First-principles data

Calculations on tetragonal Ce2SbO2 (space group I4/mmm) with HSE06 yield a computed E_gap of 0.00 eV.

With r2SCAN, we obtain for orthorhombic TbRu2CP (space group Cmcm) a free-carrier plasma frequency of 3.21 eV, an RMS Fermi velocity of 4.38 ×10⁵ m/s, an interconnect figure of merit ρλ of 21.9 ×10⁻¹⁶ Ω m², a lowest Drude plasma frequency of 2.58 eV, an ω_p,max of 4.00 eV and a ρ × λ (best axis) of 14.4 ×10⁻¹⁶ Ω m².

Calculations on tetragonal LaSe2 (space group P4bm) with r2SCAN+rVV10 shifted to the HSE06 gap yield a computed onset energy in excess of the band gap E_g of 0.77 eV, a direct absorption edge (α = 10 μm⁻¹) of 1.81 eV, a linear absorption coefficient (direct transitions, 589 nm) of 40 per μm and a theoretical maximum power conversion efficiency of a 0.5 μm thick solar cell from direct absorption of 11.5 %.

With r2SCAN, we obtain for monoclinic FeRh4IrPt2 (space group P2/m) a DOS(E_F) of 0.97 per eV per atom.

Calculations on CuAl2-type AgIn2 with r2SCAN yield a 400–700 nm absorption cross section per volume of a sphere in water in the small-particle limit of 8.0 μm²/μm³ and a 700–1350 nm absorption cross section per volume of a sphere in water in the small-particle limit of 1.8 μm²/μm³.

Calculations on 6H-perovskite Ba3NiIr2O9 with HSE06 yield a computed smallest direct band-gap energy E_g,dir of 0.84 eV.

Calculations on β-Zn3(PO4)2 with r2SCAN yield a linear pressure coefficient of E_g of 28.4 meV/GPa, a computed hydrostatic deformation potential of the gap (dE_g/dlnV) of -2.35 eV, a computed volume deformation potential of the minimum direct band gap of -1.66 eV and a modulus of hydrostatic compression of 82.6 GPa.

Calculations on trigonal NaCeMgBr6 (space group P-31c) with r2SCAN+U shifted to the HSE06 gap yield a direct absorption edge (α = 1 μm⁻¹) of 6.08 eV, a computed onset energy in excess of the band gap E_g of 1.25 eV, a direct absorption edge (α = 10 μm⁻¹) of 7.03 eV, a linear absorption coefficient (direct transitions, 589 nm) of 0.00 per μm and a theoretical maximum power conversion efficiency of a 0.5 μm thick solar cell from direct absorption of 0.0 %.